At the r2SCAN ΔSCF on r2SCAN+rVV10 geometries level, a surface Mo atom (bonded to 10 Mo, and to O of the adsorbate; 0.2 Å above the adsorbate-free surface's top heavy atom; one of 2 alike) beside intact adsorbed W(CO)6 on bare Mo(110) slab (adsorbed at a surface density of 0.89 × 10¹⁴ per cm²) (remark: its lab check passed, but had no case like this; partly dissociated, with a bond stretched by over 18%) shows a Mo 3d5/2 core-level binding energy relative to EF (calibrated against one experimental peak) of 227.80 eV, a Mo 3d5/2 core-level shift with respect to the substrate line of -0.10 eV, a Mo 3d5/2 BE shift from the substrate line (initial-state part only) of 0.06 eV and a final-state term of ΔEB(Mo 3d5/2) relative to the substrate peak of -0.16 eV.
At the r2SCAN ΔSCF on r2SCAN+rVV10 geometries level, a Mo atom (in F5Mo; bonded to 5 F, and to Si and Ni of the surface) of reacted MoF6 (split into F4Mo (on Ni and Si) and 2 × F (on Si)) on bare NiSi(010), in the setting Pnma, whose b is the shortest axis (coverage 0.89 per nm²) (remark: its lab check passed, but had no case like this; the thin slab distorts; the surface is metastable, as it has a lower form; its calibration, in a metal, may not carry over; other products may be lower; less sure for a transition metal in a compound) shows a Mo 3d5/2 core-level binding energy relative to EF (calibrated against one experimental peak) of 229.31 eV.